Computed values

1. WAu$_4$ (#166): optB88-vdW (remark: without LO-TO splitting) highest phonon wavenumber at q = 0 (without LO–TO splitting) 163 cm^-1